Simulation summary

We ran HSE06 on r2SCAN geometries on an O atom (bonded to 2 In and 2 Ga; 3.79 Å from the defect) at an O vacancy (charge +2; the missing O was bonded to 3 In; nearest metals In at 2.3 Å, In at 2.5 Å, In at 2.7 Å, In at 3.2 Å and Ga at 3.5 Å) in amorphous InGaZnO4 (cooled at 270 K/ps) (remark: such values missed their lab check; a learned potential made the glass) and found that its ¹⁷O C_Q is 2.95 MHz.